Simulation summary

r2SCAN+rVV10 and r2SCAN gives Ba2ScAlSe5 (Cmc21) (remark: signs depend on the cell's orientation) a piezoelectric coefficient d15 of 1.5 pC/N, a piezoelectric coefficient d24 of -0.1 pC/N, a piezoelectric coefficient d31 of -0.7 pC/N, a piezoelectric coefficient d32 of 10.9 pC/N and a piezoelectric coefficient d33 of -7.8 pC/N.
DFT (r2SCAN) gives ZrPO4 (Cm) (temperature: 300 K) a phononic part of the thermal conductivity of 5.8 W/m-K, a lattice thermal conductivity κ_pure of isotopically pure material of 5.9 W/m-K, a κ_L at 100 nm grain size of 4.0 W/m-K, a phonon thermal diffusivity of 2.8 mm²/s, a volumetric heat capacity at constant volume of 2.06 MJ/(m³ K) and an anharmonic linewidth/frequency (heat-capacity-weighted, %) of 2.0.